Simulation summary

Crystal; Case; Functional; Energy relative to the unstrained cell [meV/atom]; Uniaxial stress, positive in tension [N/m]
W2S3Se; atomically thin sheet, uniaxial ε = +4% along the shortest lattice translation; PBE; 17.26; 4.499